DFT results

perovskite BaTiO3 with 1 Ge for Ti in 8 formula units (stress-free, space group R3m) was studied in DD-PBE0 on r2SCAN+rVV10 geometries (remark: not checked against measurements), where its calculated E_gap equals 3.81 eV.